{"compound": "monoclinic ordered Ge₀.₅Si₀.₅O₂", "space_group": "Pc, monoclinic", "method": "HSE06@PBE", "calculated band gap [eV]": 6.50}
{"compound": "B11 AgZr", "system": "(001) face, 6.5-Å-thick slab", "method": "r²SCAN", "calculated band gap [eV]": 0.00}
{"compound": "monoclinic GeSi₂N₄", "space_group": "P2₁/m, monoclinic", "method": "HSE06@PBE", "calculated band gap [eV]": 5.21}
{"compound": "monoclinic NbOBrI", "space_group": "C2, monoclinic", "method": "HSE", "calculated band gap [eV]": 1.77}
{"compound": "rhombohedral PbCaS₂", "space_group": "R-3m, rhombohedral", "system": "(11-20) face, 8.1-Å-thick slab", "method": "HSE06@PBE", "calculated band gap [eV]": 2.55}
{"compound": "rhombohedral Cd₄CsP₃", "space_group": "R-3m, rhombohedral", "system": "(11-20) face, 6.5-Å-thick slab", "method": "r2SCAN+D3(BJ)-ATM", "calculated band gap [eV]": 0.44}
{"compound": "Sn2ZrPtS8", "system": "sheet", "method": "HSE", "calculated band gap [eV]": 1.87}
{"compound": "monoclinic In₄TeSSe₂", "space_group": "Cm, monoclinic", "method": "HSE06+D3(BJ)", "calculated band gap [eV]": 0.94}
{"compound": "monoclinic As₂Se₃", "space_group": "C2/m, monoclinic", "system": "freestanding sheet, 2L", "method": "rev-vdW-DF2", "calculated band gap [eV]": 0.78, "measured": "bulk As2Se3 (phase not stated): optical gap = 1.78 eV (single crystal, 298 K, photon energy where absorption coefficient is 100 cm-1)"}
{"compound": "trigonal LuYLa₂O₆", "space_group": "P3m1, trigonal", "system": "(11-20) face, 7.5-Å-thick slab", "method": "GGA-PBEsol", "calculated band gap [eV]": 2.87}
{"compound": "Ag6LiInS4", "space_group": "I222", "method": "HSE06@PBE", "calculated band gap [eV]": 1.65}
{"compound": "ST12 Ge", "system": "(001) face, H-terminated 10.7 Å slab", "method": "GGA-PBE", "calculated band gap [eV]": 1.13}